DFT results

With SCAN, we obtain for Cs<sub>2</sub>Rb<sub>2</sub>Mg<sub>4</sub>Sb<sub>3</sub>As [I4mm] an E<sub>form</sub> of -0.69 eV per atom.

Calculations on FePd<sub>4</sub>Ni<sub>4</sub> [I4/mmm] with PET-OMat-S (machine-learned potential) yield an E<sub>form</sub> of -0.01 eV per atom.

With HSE, we obtain for LiHg<sub>2</sub>AlSe<sub>4</sub> [I-42m] (remark: doubtful: it includes the strain energy of another functional's geometry) an E<sub>form</sub> of -0.77 eV per atom.

With r²SCAN, we obtain for TiIrGe [P-6m2] an E<sub>form</sub> of -0.75 eV per atom.

With r²SCAN, we obtain for HgPb3SnTe5 [No. 160] an E<sub>form</sub> of -0.35 eV per atom.

Calculations on CO<sub>2</sub> [Fm-3m] with TM (remark: doubtful: it includes the strain energy of another functional's geometry) yield an E<sub>form</sub> of 2.19 eV per atom.

Calculations on TaHfC2 [C2/m] with LDA yield an E<sub>form</sub> of -0.94 eV per atom.

Calculations on HgCd5S2Te4 [P3m1] with GGA-PBEsol yield an E<sub>form</sub> of -0.36 eV per atom.

Calculations on InNbO<sub>4</sub> [Cc] with r²SCAN yield an E<sub>form</sub> of -2.45 eV per atom.

Calculations on MoCr<sub>2</sub>C [Cmcm] with GGA-PBEsol yield an E<sub>form</sub> of -0.12 eV per atom.

With r²SCAN, we obtain for AlGa<sub>4</sub>NAs<sub>4</sub> [R3m] an E<sub>form</sub> of -0.37 eV per atom.

With MACE-MPA-0 (machine-learned potential), we obtain for HfWCN [P3m1] an E<sub>form</sub> of -0.37 eV per atom.

With r²SCAN, we obtain for ZrAl<sub>2</sub>N [Cmmm] an E<sub>form</sub> of -0.69 eV per atom.

With r²SCAN, we obtain for Ni<sub>3</sub>Pd<sub>2</sub>CuSn<sub>2</sub> [Pm] an E<sub>form</sub> of -0.19 eV per atom.

Calculations on TlLiHgTe<sub>2</sub> [I-4m2] with PET-MAD-S 1.6 (machine-learned potential) yield an E<sub>form</sub> of -0.53 eV per atom.

Calculations on Fe<sub>3</sub>CoPtNi [P4mm] with rMS-RPBEl (remark: doubtful: it includes the strain energy of another functional's geometry) yield an E<sub>form</sub> of -0.09 eV per atom.

With r²SCAN, we obtain for VPbO<sub>2</sub> [R-3m] an E<sub>form</sub> of -1.87 eV per atom.

Calculations on CaPdAl6 [P4/mmm] with WC yield an E<sub>form</sub> of -0.39 eV per atom.

Calculations on Cs2F6InRb [No. 225] with GGA-PBEsol yield an E<sub>form</sub> of -2.74 eV per atom.

With SevenNet-0 (machine-learned potential), we obtain for MgGa<sub>2</sub>O<sub>4</sub> [R3m] an E<sub>form</sub> of -2.15 eV per atom.

Calculations on Ge2HgS2Te [P-3m1] with GGA-PBEsol yield an E<sub>form</sub> of -0.12 eV per atom.

With AM05, we obtain for CaNi2AlAs [I-4m2] (remark: doubtful: it includes the strain energy of another functional's geometry) an E<sub>form</sub> of -0.38 eV per atom.

Calculations on Pb<sub>4</sub>CdS<sub>3</sub>Se<sub>2</sub> [R3m] with PET-MAD-S 1.6 (machine-learned potential) yield an E<sub>form</sub> of -0.69 eV per atom.

With HSE, we obtain for Ni<sub>2</sub>Fe<sub>2</sub>Co<sub>2</sub>Pd [Pm] (Pm atomic arrangement with 46% mixed pairs) (remark: doubtful: it includes the strain energy of another functional's geometry) an E<sub>form</sub> of -0.08 eV per atom.

With SevenNet-0 (machine-learned potential), we obtain for TlHF<sub>2</sub> [P6<sub>3</sub>/mmc] an E<sub>form</sub> of -1.75 eV per atom.

With r²SCAN, we obtain for InGa<sub>3</sub>Sb<sub>2</sub>As<sub>2</sub> [P3m1] an E<sub>form</sub> of -0.25 eV per atom.

With r²SCAN, we obtain for Al<sub>2</sub>TiO<sub>5</sub> [Pnnm] an E<sub>form</sub> of -3.26 eV per atom. Experimentally, Al2TiO5 (Cmcm) has a formation enthalpy of -629.9 kcal/mol (298 K).

Calculations on ScY<sub>2</sub>Ga<sub>2</sub>N<sub>5</sub> [Imm2] with PET-OMAD-S (machine-learned potential) yield an E<sub>form</sub> of -1.10 eV per atom.

With PET-MAD-S 1.6 (machine-learned potential), we obtain for Cu<sub>4</sub>SnPbS<sub>4</sub>Se<sub>2</sub> [Cm] an E<sub>form</sub> of -0.37 eV per atom.

Calculations on Mg<sub>4</sub>IrPdIn<sub>2</sub> [P-6m2] with MACE-MPA-0 (machine-learned potential) yield an E<sub>form</sub> of -0.37 eV per atom.

Calculations on ScInAl<sub>2</sub>O<sub>6</sub> [Cm] with r2SCAN+D3(BJ) (remark: doubtful: it includes the strain energy of another functional's geometry) yield an E<sub>form</sub> of -2.99 eV per atom.

Calculations on Mg<sub>4</sub>Sn<sub>2</sub>STe<sub>5</sub> [P3m1] with r²SCAN yield an E<sub>form</sub> of -0.77 eV per atom.